{"compound": "VZrInAl", "space_group": "#99", "method": "PBEsol", "minimum optical phonon frequency ω_min at the Γ point (imaginary modes negative) [cm^-1]": 109.2}
{"compound": "Pb4Cd2Se5Te", "space_group": "#164", "method": "PBEsol", "elastic stiffness constant C33 [GPa]": 81.88, "elastic stiffness constant C44 [GPa]": 35.43, "Poisson's ratio (Voigt–Reuss–Hill average)": 0.299, "polycrystalline longitudinal elastic wave velocity vl [km s⁻¹]": 3.380, "aggregate shear-wave velocity VS [km s⁻¹]": 1.810, "Debye temperature ΘD from the average sound velocity [K]": 200.6}
{"compound": "Cd3HgSSe3", "space_group": "#156", "method": "PBEsol", "Hill shear modulus [GPa]": 14.73, "VRH Young's modulus [GPa]": 40.48, "elastic stiffness constant C11 [GPa]": 74.26, "elastic stiffness constant C12 [GPa]": 46.42, "elastic stiffness constant C13 [GPa]": 38.89, "elastic stiffness constant C33 [GPa]": 85.30}
{"compound": "Al2Si2S5O", "space_group": "Cm", "method": "HSE06", "average volume per atom [Å³/atom]": 17.5}